DFT results

formula  symmetry  case  functional  remark  result
oxygen vacancy near the interface between amorphous Al2O3 and ZnO(11-20)  -  1.3 Å into the amorphous Al2O3 from interface 2, at a site bonded to 2 Al + 1 Zn, Fermi level at the VBM of ZnO, against O2 molecules  HISS  one site in one model; a lower structure may be missing; not checked against measurements  formation energy (charge +2) -2.49 eV
pristine (101) facet of anatase TiO2  -  C atom (bonded to 2 H and 2 C; one of 2 alike) of intact adsorbed BuSH, adsorption density 0.86 nm⁻²  HSE06 ΔSCF on r2SCAN+rVV10 geometries  not checked against measurements  core-level C 1s binding-energy shift (relative to C bonded to 2 H and 2 C in gaseous BuSH, the lower in binding energy of 2 such) -0.41 eV
hydrogen-passivated Ge(100)-2×1 surface with one hydrogen atom on each dimer atom  -  etch step (*Ge)2(*GeH)Ge(OH) + HF(g) → (*Ge)2GeF(OH) + *GeH2 (HF breaking the Ge-Ge dimer bond), 1.28 nm² surface cell  transition-state theory on HSE06-D3(BJ)//r2SCAN+rVV10  r2SCAN+rVV10 missed its lab check on barriers  log10 of the rate of crossing the barrier in s⁻¹ (from the gas at 1 Torr, per free site, 25 °C) -13.8; log10 of the rate of crossing the barrier in s⁻¹ (from the gas at 1 Torr, per free site, 250 °C) -6.7; log10 of the rate of crossing the barrier in s⁻¹ (from the gas at 1 Torr, per free site, 600 °C) -2.8; log10 of the rate constant of crossing the barrier in s⁻¹ (from the adsorbed state, 25 °C) -13.1; log10 of the rate constant of crossing the barrier in s⁻¹ (from the adsorbed state, 250 °C) -1.9; log10 of the rate constant of crossing the barrier in s⁻¹ (from the adsorbed state, 600 °C) 4.0
MoC  P-6m2  added Ti atom, having taken the site of one Mo, which it pushed off  r2SCAN  -  Bader charge of Ti 1.53 e; magnetic moment of Ti 0 μB; relaxation volume 17.6 Å³; shortest Ti-C distance 2.04 Å; shortest Ti-Mo distance 2.31 Å
amorphous indium gallium oxide with an atomic In:Ga ratio of 2:1  -  O atom (bonded to 3 In and 1 Ga; to 2 In and 1 Ga without the defect; 2.34 Å from the defect) at an O vacancy with one H 4.3 Å away (charge -1; as H on metal; the missing O was bonded to 2 In and 1 Ga; the metals nearest to the vacant site are In at 1.8 Å, In at 2.0 Å, In at 2.2 Å, In at 2.3 Å and In at 3.8 Å)  r2SCAN  not checked against measurements; a learned potential made the glass; it may ionize in a larger cell; metals trap two of the electrons, and in HSE06 such forms are almost never as stable as charge +1; without the cell's charged background, about 0.2 eV higher per unit of positive charge; with the core hole its sign may differ  initial-state O 1s binding-energy shift (relative to its element's mean in the defect-free film) -0.42 eV; initial-state O 1s binding-energy shift (relative to the same atom without the defect) -0.31 eV
ZnSe (F-43m) with As replacing 3.12% of the Se atoms (6.9×10²⁰ cm⁻³)  -  neutral dopants in a periodic supercell, undoped r2SCAN lattice parameters, without SOC  LAK on r2SCAN geometries  not checked against measurements  spectral weight kept by the unfolded band (at the Fermi surface) 61 %; share of the band on As (at the Fermi surface) 17 %; share of the band on the replaced atom before doping (at the Fermi surface) 2.4 %
zincblende InP  F-43m, no. 216  oxygen–beryllium defect pair (O_P–Be_In), charge 0, C3v symmetry, local vibrational mode: the 3rd highest of 8  r2SCAN  less sure, as it changed much with one k-point; may lie within the host's longitudinal optical band  harmonic wavenumber 348 cm-1
clean (100) surface of copper  -  surface Cu atom (bonded to H and 8 Cu, and to Ge of the adsorbate; 0.1 Å above the adsorbate-free surface's top heavy atom; one of 3 alike) beside reacted GeH4 (split into GeH3 (on Cu) and H (on Cu)), adsorption density 0.99 nm⁻²  r2SCAN ΔSCF on r2SCAN+rVV10 geometries  its lab check passed, but had no case like this; other products may be lower  core-level Cu 2p3/2 binding energy (from the Fermi level, calibrated to one measured line) 932.97 eV; core-level Cu 2p3/2 binding-energy shift (relative to the substrate's own line) 0.16 eV; initial-state part of the Cu 2p3/2 shift (relative to the substrate's own line) 0.06 eV; final-state (screening) part of the Cu 2p3/2 shift (relative to the substrate's own line) 0.10 eV
ligand-exchange pathway from Zr(CH3)Cl3 + Al(CH3)3 to Zr(CH3)2Cl2 + Al(CH3)2Cl in the gas phase  -  -  r2SCAN-D4//ωB97X-D3(BJ)  not checked against measurements  reaction enthalpy at 298 K 26.4 kJ/mol
hafnon (HfSiO4)  -  silicon–nitrogen defect pair (Si_Hf–N_O), charge 0, spin 1/2, about Cs symmetry, nucleus: Hf with 7 O at 2.11 to 2.25 Å and 1 N at 2.41 Å, 2.41 Å from the atom with the most spin  PBEsol on HSE06 geometries  the isotropic part lacks core polarization  isotropic ¹⁷⁷Hf hyperfine coupling a -11.7 MHz; axial ¹⁷⁷Hf hyperfine coupling b (A∥ = a + 2b) -0.61 MHz
SiH4* → SiH3* + H* on F-precovered, Si-terminated tetragonal MoSi2(112) (9.7 F/nm²)  -  surface cell area 1.24 nm²  harmonic transition-state theory on rev-vdW-DF2  this method missed its lab check on clean surfaces' barriers; the surface itself rearranges; the barrier may be too high, as the path starts above the reactants' lowest state; the layer rearranges into a higher form than its reference, and a lower one may exist; may include a further rebuilding of the surface  log10 of the forward rate constant in s⁻¹ (200 °C) 0.7; log10 of the forward rate constant in s⁻¹ (300 °C) 2.6; log10 of the forward rate constant in s⁻¹ (400 °C) 4.0; log10 of the backward rate constant in s⁻¹ (300 °C, per site at unit coverages) 4.8
m-HfO2  -  lithium–yttrium defect pair (Li_i–Y_Hf), charge +1, spin 1/2, about C1 symmetry, nucleus: O with 2 Hf at 2.01 to 2.09 Å and 1 Y at 2.16 Å, 2.9 Å from the atom with the most spin  HSE06  a lower, rearranged state exists  principal ¹⁷O hyperfine value (smallest in size) 0.14 MHz; principal ¹⁷O hyperfine value (middle in size) 0.29 MHz; principal ¹⁷O hyperfine value (largest in size) -12.7 MHz; core-polarization part of the isotropic ¹⁷O hyperfine coupling 3.47 MHz